{"formula": "Ga substituting for As near the interface of Al₂O₃ on In₀.₅Ga₀.₅As(110)", "case": "5.1 Å into the In0.5Ga0.5As from interface 1, the upper (110) face of In0.5Ga0.5As against Al2O3, at a site bonded to 2 Ga + 2 In", "xc": "TASK", "remark": "one site in one model; shallow levels aren't counted", "charge state with minimum formation energy at the In₀.₅Ga₀.₅As VBM [e]": 0.00, "stable charge state at the CBM of In₀.₅Ga₀.₅As [e]": -2}